Calculated properties

We ran r²SCAN on interstitial Br in Mo (Im-3m) (under 1 bar each of HBr and H2, if no compound forms) (remark: not checked against measurements; the small cell strains the interstitial, raising its energy) and found that its log10 of the bromine solubility (atoms per host atom) at 100 °C is -128.7, its log10 of the bromine solubility (atoms per host atom) at 400 °C is -73.3 and its log10 of the bromine solubility (atoms per host atom) at 800 °C is -47.5.
We ran a mean-field microkinetic model on RPBE//rev-vdW-DF2 (worse than guessing on published processes) on thermal ALD of Ir on Ir(211) using CpIr(1,3-butadiene) and HCOOH (doses: 10 Pa for 2 s then 100 Pa for 10 s, with 5 s purges) (remark: this model missed its lab check; every site acts as a step edge in the model; the precursor already loosens a ligand as it lands; the model has no sink for the precursor's carbon, so any that stays limits growth; no growth of Ir, with solid C favoured; that may be false, as this functional puts deposition too far uphill) and found that its net Ir gain per ALD cycle at a substrate temperature of 100 °C is 0.00 atoms/nm².
When the reaction O-H* + Hf(NMe2)4 → O-Hf(NMe2)3* + HNMe2 (first ligand exchange) on amorphous InGaZnO₄ with 6.9 OH/nm² (1.16 nm² supercell) is calculated with rev-vdW-DF2//r²SCAN+rVV10 (remark: not checked against measurements; a more strongly bound state lies off this path; one patch of a glass that a learned potential made), the E_ads before reaction (negative = bound) is -1.51 eV.
When the gas-phase reaction cyclo[CH(SiI3)CHCHCHCH] → Cp + SiI3 is calculated with CCSD(T)//PBE0-D3(BJ) (remark: not checked against measurements), the enthalpy of reaction at 298 K is 290.9 kJ/mol.
When perovskite SrTiO3 with 1 Bi for Sr and 1 Li for Sr in 8 formula units (lowest arrangement found, stress-free, space group P4mm) is calculated with HSE06 on r²SCAN+rVV10 geometries (remark: not checked against measurements), the calculated band gap is 3.6 eV.
We ran DD-r²SCAN on the hydrogen-carbon pair (Hᵢ–C_Si) in Si-I (lowest formation energy configuration for each q) and found that its V_rel (q = 0) is -10.3 Å³, its dE_f/dε for biaxial strain in the (001) plane, tension positive, q = 0 is 80 meV/%, its lowest slope of formation energy vs. tensile strain among defect orientations, uniaxial stress along [110], charge 0 is -19 meV/% and its rate of change of the formation energy with uniaxial-stress tensile strain along [110], q = 0, highest value over orientations is 94 meV/%.
We ran transition-state theory on rev-vdW-DF2//r²SCAN+rVV10 on bis(diethylamino)silane adsorbed on a full inhibitor layer of aniline (bound by aniline → C6H6N* + ½ H2; 2.0 per nm²) on bare W(110) surface (surface cell area 1.48 nm²) (remark: not checked against measurements; with estimated vibrations) and found that its Arrhenius parameter Ea of molecular desorption at 250 °C is 1.78 eV, its log10 of the rate constant for non-dissociative desorption in s⁻¹ at 150 °C is -0.8, its log10 of the rate constant for non-dissociative desorption in s⁻¹ at 250 °C is 3.3 and its log10 of the rate constant for non-dissociative desorption in s⁻¹ at 350 °C is 6.1.
We ran rev-vdW-DF2 on the Ti_Al defect 2.1 Å beneath the Al/Co-terminated (110) surface of CoAl and found that its vertical offset of Ti above the highest atoms of the clean substrate is -2.04 angstrom, its Ti offset from the lattice site is 0.08 angstrom, its shortest d(Ti–Co) is 2.36 angstrom, its shortest d(Ti–Al) is 2.85 angstrom, its AIM atomic charge q_Ti is 1.19 e and its largest atomic displacement in the host lattice is 0.04 angstrom.
We ran r²SCAN+rVV10 on rescaled rev-vdW-DF2 geometries on subsurface interstitial N under the Al-terminated RuAl(100) surface (the most weakly bound atom of an adsorbed layer of 9.8 N atoms/nm² (7 per cell), with the others left on the surface, most stable site 2.15 to 4.3 Å deep) (remark: the same calculation in rev-vdW-DF2 missed its lab check on pure metals) and found that its energy difference ΔE with respect to N at the surface adsorption site is 1.46 eV.
We ran r²SCAN+rVV10 on the ligand transfer F* + HCl → Cl* + HF, which hands Cl to a top Zn atom (originally bonded to 5 F) on (110) facet of ZnF₂ (1.65 nm² supercell) and found that its new chlorine–zinc bond length in the product is 2.60 angstrom.
When Te vacancy (V_Te) in an unsupported GaTe monolayer is calculated with HSE (remark: a charge is only barely stable; such values missed their lab check), the (-1/-2) CTL above the VBM is 2.17 eV, the (-1/-2) CTL below the CBM is 0.00 eV and the (-1/-2) charge transition level relative to the vacuum level is -3.56 eV.
When an In atom (bonded to 5 O; to 6 O without the defect; 2.52 Å from the defect) at an O vacancy holding two H (charge +2; as one H on metal and a hydroxyl; the missing O was bonded to 4 In; nearest metals In at 1.9 Å, In at 2.2 Å, In at 2.3 Å, In at 2.5 Å and In at 3.7 Å) in In₂O₃ (amorphous) is calculated with HSE06 on r²SCAN geometries (remark: such values missed their lab check, which had only other elements; a learned potential made the glass), the C_Q (e²qQ/h) of ¹¹⁵In is -295 MHz.
We ran r²SCAN+rVV10 on a Cl atom (in Cl2OP; bonded to P) of reacted POCl3 (split into Cl2OP (on Cu) and Cl (on Cu)) on pristine Cu(111) (areal coverage of 1.14 per square nanometer) (remark: other products may be lower) and found that its d_Cl-P is 2.05 angstrom and its vertical offset Δz from the highest non-H atom of the pre-adsorption surface is 3.7 angstrom.
We ran r²SCAN+rVV10 on the reaction Si-C + H2O → Si-OH + H-C of one molecule with one Si-C bond in amorphous SiBCN with 8 at.% H (Si₂₈B₂₄N₅₄C₈H₁₀ model) (product state for one representative 1.9 Å Si–C bond, attacked Si initially coordinated by 2 N and 2 C, leaving C by 2 B and 2 Si at 95°, 115° and 130° to that bond) (remark: the glass is a bond-switching model; other bonds change too; the attacked bond doesn't fully break) and found that its Si–C distance (attacked atom to leaving atom) is 2.17 angstrom, its distance of the molecule's oxygen atom from the attacked silicon atom is 1.86 angstrom, its internuclear distance r from the transferred H to the O of the attacking molecule is 2.48 angstrom and its distance between the leaving-group carbon and the transferring hydrogen is 1.13 angstrom.
When V_O in α-Ga₂O₃ (neutral defect, directionally averaged) is calculated with HSE06 (partly with r²SCAN force constants) + T-matrix and Boltzmann transport (remark: the same calculation in r2SCAN missed its lab check; may not be converged in the phonon mesh; the change in the bonds probably reaches beyond the atoms calculated; a lower structure may have been missed; this charge state may not be the stable one), the 300 K lattice thermal conductivity at a defect density of 1E17 cm-3 is 14.7 W/(m·K), the phonon heat conductivity for 1 × 10¹⁸ defects per cubic centimetre at 300 K is 14.7 W/(m·K), the κL at 300 K with 1 × 10¹⁹ defects/cm³ is 14.4 W/(m·K), the kph (300 K, defect conc. 1e20 cm⁻³) is 12.8 W/(m·K) and the lattice part of the thermal conductivity at 300 K with 1 × 10²¹ defects per cm³ is 7.89 W/(m·K).
We ran transition-state theory on optB88-vdW//r²SCAN+rVV10 (no better than guessing on published processes) on the initial uptake of MoCl5 after the inhibitor aniline (100 Pa; a layer with a one-molecule gap in each cell wherever it stays) on clean Mo(110) vs. AlN(0001) with 75% of the top-layer Al atoms capped by NH₂ and the other 25% by NH₃ (precursor supplied at 10 Pa) (remark: r2SCAN+rVV10 missed its lab check on sticking probabilities; first steps on ideal surfaces, not a film's selectivity; this approach missed its lab check on selectivity; uptake on AlN may be too low; uptake on Mo(110) may be too high) and found that its log10 of the uptake rate ratio of Mo(110) to AlN at 250 °C is 2.9, its log10 of the uptake rate ratio of Mo(110) to AlN at 400 °C is 3.4 and its log10 of the uptake rate ratio of Mo(110) to AlN at 550 °C is 3.6.